formula & space group & theory & net magnetization [μ_B/atom] \\
\hline
ZrTaV2Se6 & C2/m & r2SCAN+rVV10 & 0.00 \\